| formula | space group | system | functional | remark | workfunction [eV] |
|---|---|---|---|---|---|
| Nb$_{2}$Se$_{3}$ | P3m1 | freestanding sheet, layer count 1 | rMS-RPBEl | doubtful | 5.02 |
| ordered Ba$_{0.5}$Sr$_{0.5}$Au$_{2}$ | - | slab model of the (100) surface, film thickness ca. 7 Å, Miller–Bravais indices {11-20} in the hexagonal parent, Ni substitution at the outermost Au positions | r²SCAN | doubtful | 3.13 |
| Sc$_{2}$RhZn | Fm$\bar{3}$m | (110) surface, 11.5 Å thick film | optB86b-vdW | - | 3.80 |
| BaSr$_{2}$Pd$_{2}$ | Cmc2$_{1}$ | (100) surface, 4.5 Å thick film | LDA | - | 1.12 |
| Ta$_{2}$CrS$_{6}$ | C2/m | freestanding sheet, 2L | r²SCAN | - | 5.34 |
| YPd$_{3}$Au$_{4}$ | Immm | (100) surface, 9.9 Å thick film | PBEsol | - | 4.54 |
| Ta4Rh5 | I4/mmm | (100) surface, 8.4 Å film | HSE06 | - | 4.13 |
| Y$_{3}$ScAl$_{4}$ | P4/mmm | (110) surface, 7.4 Å thick film | AM05 | - | 3.22 |